Calculations on α-quartz SiO2(0001) with 9.7 geminal silanols per nm², after adsorbing 0.7 HCl per nm² (1.44 nm² cell) with r2SCAN+rVV10 yield a VBM position of the slab on the absolute vacuum scale of -8.43 eV and a conduction band minimum of the slab relative to vacuum of -2.04 eV.
Calculations on single Pt adatom on a defect-free, free-standing h-BN monolayer (at its adsorption site) with r2SCAN+rVV10 yield a net Bader charge of Pt of -0.10 e, a Hirshfeld magnetic moment of Pt of 0.00 μ_B, a total spin moment M_tot of 0 μ_B and a shortest platinum–nitrogen distance of 2.00 Å.
With DD-RSH-CAM, we obtain for the point defect Co_i in corundum-type Ga2O3 (remark: a lower state may be missing; less sure for a partly filled d or f shell; a charge may not be stable; the carriers may be the host's own; the host's gap may be too wide; this method missed its lab check) an ε(4+/3+) − Ev of 0.23 eV and an Ec − ε(4+/3+) of 5.67 eV.
With rev-vdW-DF2, we obtain for the reaction Ni(Cp)* + H* → Ni* + CpH* on Ni(111) (remark: this method missed its lab check; a lower path, on which other bonds change too, may exist; only an estimate, as no saddle converged) an energy barrier measured from the isolated adsorbed reactants of 1.34 eV.
With DD-PBE0 on r2SCAN geometries, we obtain for an extra Mg atom in densified amorphous SiO2 (q = +1, midgap Fermi level, mean over the most stable site in each supercell) (remark: not checked against measurements; the glass is a bond-switching model; charge or spin leaves the guest in some cells) an E_sol vs. isolated Mg atom of -1.27 eV.
Calculations on the reaction tmeda* → CH3N(CH2)CH2CH2N(CH3)CH3* + H* on Al/Ni-terminated NiAl(110) (tmeda: tetramethylethylenediamine) with RPBE//rev-vdW-DF2 yield an energy of the activated complex relative to the reactant in the gas phase of 1.60 eV.
Calculations on a nearest-neighbor In_Si–V_Si pair in Si-I (N↑ − N↓ equivalent to 0 μB at q = +1 and 1 μB at q = 0) with r2SCAN (remark: it has rearranged away from the named sites; this method missed its lab check) yield an ε(1+/0) − Ev of 0.18 eV and an Ec − ε(1+/0) of 0.60 eV.
Calculations on the reaction SiI3CH2CHCH2* → CH2CHCH2* + SiI3* on Si-terminated PtSi(011) (axes b < a < c) with RPBE//rev-vdW-DF2 (remark: not checked against measurements; a pose with a barely broken bond is lower) yield a ΔE_rxn (species adsorbed separately) of -0.59 eV.
Calculations on dissociation of adsorbed CHCHCHCHCHCH into 2 adsorbed CHCHCH on Cu(111) with harmonic transition-state theory on RPBE//rev-vdW-DF2 yield a log10(k1/s⁻¹), forward step, T = 200 °C of -3.2, a log10(k1/s⁻¹), forward step, T = 300 °C of -0.3, a log10(k1/s⁻¹), forward step, T = 400 °C of 1.8 and a log10 kb (s⁻¹ per site, unit coverages) at 300 °C of 9.0.
Calculations on a C atom (in C4H10AlO; bonded to H, O and 2 C) of reacted AlMe2(OiPr) (split into C4H10AlO (on Co and Si) and CH3 (on Si)) on bare CoSi2(111), ending in a Si-Co-Si trilayer (coverage 0.91 per nm²) with r2SCAN on r2SCAN+rVV10 geometries (remark: other products may be lower) yield a ground-state q_Bader(C) of 0.38 e, a Bader charge on core-ionised C, counting the hole's positive charge of -0.65 e and a Bader electron gain ΔN of the adsorbate in response to core ionization (overestimates the transferred charge) of 0.49.
Calculations on a freestanding (100)-oriented tetragonal ZrO2 (P42/nmc) thin film with a thickness of 8 cation layers (O exchanged for NH on both surfaces at 3 per 37 Å² each, indexed to lattice parameters 3.6, 3.6 and 5.2 Å) with PBEsol on r2SCAN+rVV10 geometries (remark: not checked against measurements; it may have no barrier to the lower form; sensitive to the arrangement of H; only metastable) yield an abs(E_vac(top face) − E_vac(bottom face)) of 0.09 eV.
With B2GP-PLYP-D3(BJ)//ωB97X-D3(BJ), we obtain for the gas-phase reaction e + GaBr → Ga⁺ + Br + 2e (remark: not checked against measurements) a thermodynamic threshold energy at 0 K of 10.13 eV.
Calculations on Pca21-phase Hf0.5Zr0.5O2 with lanthanum on 6.25% of its cation sites, 1.56% of its O sites vacant to compensate and a further 3.12% vacant without compensation (σ = 0, single SQS configuration, Hf15Zr15La2O61) with r2SCAN (remark: not checked against measurements) yield a unit-cell dimension a of 5.290 Å, a lattice constant b of 5.073 Å and a c of 5.108 Å.
With HSE06 on r2SCAN geometries, we obtain for an In atom (bonded to 6 O at 2.06 to 2.41 Å) (the higher in coupling of 2 such) in amorphous In-Ga-Zn oxide (In:Ga:Zn = 3:2:1) (defect-free, quenched sample 2) (remark: such values missed their lab check, which had only other elements; a learned potential made the glass) a C_Q(¹¹⁵In) of 280 MHz.
Calculations on thermal ALD of Mo on Mo(110) from MoO2F2, then NH3 (doses: 10 Pa for 2 s then 100 Pa for 10 s, with 5 s purges) with a mean-field microkinetic model on optB88-vdW//rev-vdW-DF2 (worse than guessing on published processes) (remark: this model missed its lab check; saturation is unsure, as dense layers rebuild the surface; no growth of Mo, with solid MoN favoured; that may be false, as this functional puts deposition too far uphill) yield a net Mo deposition per ALD cycle at 200 °C of 0.00 atoms/nm² and a net Mo deposition per ALD cycle at 300 °C of 0.00 atoms/nm².
Calculations on wurtzite ZnO with Li on 25% of the cation sites and Sc on 25% of the cation sites (stress-free, one quasi-random Zn24Li12Sc12O48 cell) with r2SCAN (remark: not checked against measurements) yield a stiffened longitudinal acoustic velocity along c of 5.95 km/s.